Simulation summary

amorphous Al0.6Mg0.4O1.3 on GaN by dielectric-dependent PBE0 (remark: a learned potential made the glass) => computed insulator gap 6.854 eV
a-Si0.8Ga0.2O1.9/Ge by dielectric-dependent PBE0 (remark: a learned potential made the glass; this method failed its lab check) => computed insulator gap 8.219 eV